DFT results

According to r²SCAN, NbN (Fm-3m) (in tension along [221], other stresses relaxed) (remark: in r2SCAN the structure is unstable, or nearly so, even before it's strained) has a shortest Nb-N distance (among the unstrained crystal's neighbours, at the highest stress) of 2.2 Å and a longest Nb-N distance (among the unstrained crystal's neighbours, at the highest stress) of 2.23 Å.